Calculated properties

bare Ta(110) slab, surface Ta atom (bonded to 10 Ta, and to F of the adsorbate; 0.1 Å above the adsorbate-free surface's top heavy atom; one of 5 alike) beside reacted NF3 (split into N (on Ta) and 3 × F (on Ta)), coverage 0.81 per nm² by RPBE ΔSCF on r2SCAN+rVV10 geometries (remark: its lab check passed, but had no case like this; other products may be lower) → Ta 4f7/2 BE (vs. E_F, one-point calibration to experiment) 22.22 eV, Ta 4f7/2 chemical shift referenced to the substrate's own Ta 4f7/2 line 0.65 eV